Simulation summary

We ran r2SCAN meta-GGA on Fe5Ga2Ge (No. 139) and found that its E_form is -0.1 eV per atom. When MgZn2Te2Se (No. 36) is calculated with r2SCAN+rVV10, the E_form is -0.8 eV per atom.